r2SCAN gives a pair made of a N atom occupying an As lattice site and a missing As atom (NAs–VAs) in zinc-blende gallium arsenide (F-43m, no. 216) (charge -1, C1 symmetry, local vibrational mode: the 3rd highest of 3) a mode kinetic energy fraction on the defect N of 0.93 and a tilt of the defect N atom's oscillation direction away from ⟨111⟩ of 1 deg.